Compound; Space group; Theory; Result
Rb2TlNiF6; R-3, rhombohedral; r²SCAN+U; valence-band separation Ev1 − Ev2 within the VBM spin channel 0.55 eV
AuAlTe2; Ibam, orthorhombic; r²SCAN+rVV10; "density of states effective mass of holes 0.53 m0; VB effective density of states at 300 K 9.6e+18 per cm³; splitting of the top two valence bands 1.11 eV"